First-principles data

formula  space group  case  theory  result
NbPdSi  No. 62  uniaxial strain ∥ [100]: +2%  PBEsol+DMFT  largest local d moment surviving at long times in the paramagnet 0.106 μB; largest equal-time local magnetic moment of any d shell 1.741 μB; m*/m_band 1.100
CoFeMnNi  No. 119  at a pressure of 12 GPa  PBEsol+DMFT  largest local d moment surviving at long times in the paramagnet 1.543 μB; largest equal-time local magnetic moment of any d shell 2.480 μB; m*/m_band 2.565
ZrV3Se8  R-3m  -  PBEsol+DMFT  largest local d moment surviving at long times in the paramagnet 0.822 μB; largest equal-time local magnetic moment of any d shell 1.961 μB; m*/m_band 1.755
Li3NbS2Se2  No. 35  -  PBEsol+DMFT  largest local d moment surviving at long times in the paramagnet 0.043 μB; largest equal-time local magnetic moment of any d shell 1.663 μB